r2SCAN with HSE06 band edges predicts that H on C's site in 4H-SiC [P63mc] (on the 2a site with 4 Si neighbours at a mean 1.89 Å) has a ZPL (h⁺ capture at q = 0) of 2.02 eV, an E_rel (h⁺ capture at q = 0) of 0.45 eV, an average phonon energy for hole capture in charge state 0 of 76 meV, a lower bound on the electron–phonon coupling strength (Huang–Rhys S) for hole capture at defect charge 0 of 5.9, a classical energy barrier for hole capture by multiphonon emission at charge 0 of 1.39 eV and a spectral width of the emission at T = 300 K (h⁺ capture, initial q = 0) of 0.46 eV. scalar-relativistic MP2 predicts that a two-atom system of uncharged Li and Tc in free space (pair energy minus the sum of the isolated-atom energies, lowest state found) (remark: not checked against measurements; less sure, as one determinant describes the pair poorly) has an interaction potential at an internuclear distance of 2.2 Å of -0.255 eV. ωB97M-V//ωB97X-D3(BJ) predicts that the gas-phase protolysis ScCl3 + N2H4 → Sc(NH2NH)Cl2 + HCl (remark: this method missed its lab check on transition metals' reaction enthalpies) has an enthalpy change of the reaction at 298 K of 20.0 kJ/mol, a Gibbs free energy of reaction at 100 °C and 1 bar of 23.4 kJ/mol, a Gibbs free energy of reaction at 200 °C and 1 bar of 24.1 kJ/mol, a Gibbs free energy of reaction at 300 °C and 1 bar of 24.7 kJ/mol and a Gibbs free energy of reaction at 400 °C and 1 bar of 25.1 kJ/mol. transition-state theory on ωB97M-V//r2SCAN+rVV10 gives the reaction O-H* + HBpin → O-B(pin)* + H2 (HBpin = pinacolborane) on methylated a-SiO2 representing SiOCH, with surface densities of 2.8 nm⁻² for Si-CH3 and 1.4 nm⁻² for OH (lateral cell area 1.45 nm², under 10 Pa of gas) (remark: not checked against measurements; one patch of a glass that a learned potential made; the slab may have a lower form) an Arrhenius activation energy for desorption of the gaseous product at 250 °C of 0.00 eV and a lg(k_des/s⁻¹) for gaseous product desorption, T = 250 °C of 11.8. HISS predicts that N vacancy close to the Si(001)/Si2N2O interface (in a-Si2N2O 1.7 Å from interface 2, at a site bound to 3 Si, Fermi energy at the Si valence-band edge, against the isolated N2 molecule) (remark: one site in one model; not checked against measurements) has a formation energy of the 0 charge state of 3.86 eV and a formation energy of the -1 charge state of 5.19 eV. transition-state theory on rev-vdW-DF2//r2SCAN+rVV10 predicts that the reaction HfCp(NMe2)3 → C11H22HfN3* + H* (by C-H scission; HfCp(NMe2)3 = (cyclopentadienyl)tris(dimethylamido)hafnium) at a full inhibitor layer of benzaldehyde (bound by benzaldehyde → C7H5O* + ½ H2; 2.5 per nm²) on clean (0001) facet of Ru (lateral cell area 1.57 nm², under 10 Pa of gas) (remark: not checked against measurements; a product has no bond to the surface, and might desorb; assumes that the H is carried off; with estimated vibrations) has a log10 of net reaction events per site per second at 150 °C, disregarding competing reactions of -10.3, a log10 of net reaction events per site per second at 250 °C, disregarding competing reactions of -9.6 and a log10 of net reaction events per site per second at 350 °C, disregarding competing reactions of -9.2. LAK on r2SCAN geometries gives an O atom (neighbours Zn at 1.95 Å (which has 4 O), Zn at 1.99 Å (4 O), Zn at 2.00 Å (4 O), Zn at 2.02 Å (4 O); 2.69 Å from the defect) at interstitial H (charge 0; as H on metal; nearest metals Zn at 1.7 Å, Zn at 2.1 Å, Zn at 2.5 Å, Zn at 2.8 Å and Zn at 3.1 Å) in amorphous In-Zn-O with In:Zn = 1:3 (remark: a learned potential made the glass; the structure isn't a minimum in HSE06; this form is never the stable one in HSE06) a ¹⁷O a_iso of -26.0 MHz, a smallest-magnitude principal value of the ¹⁷O hyperfine tensor of -11.6 MHz, a principal ¹⁷O hyperfine coupling constant of intermediate magnitude of -11.7 MHz and an oxygen-17 principal hyperfine parameter A of largest magnitude of -54.7 MHz. r2SCAN+rVV10//rev-vdW-DF2 gives MoI2 adsorbed on the Mo(110) surface precovered with 6.2 × 10^14 O atoms/cm² (simulation cell of 1.12 nm² in the surface plane) (remark: the same calculation in rev-vdW-DF2 missed its lab check on clean surfaces; the layer rearranges into a higher form than its reference, and a lower one may exist; a bond is so stretched that an adsorbate may be little more than its pieces; an adsorbed state may be short-lived) an adsorption energy penalty vs. the clean surface (positive = weaker binding) of 1.24 eV.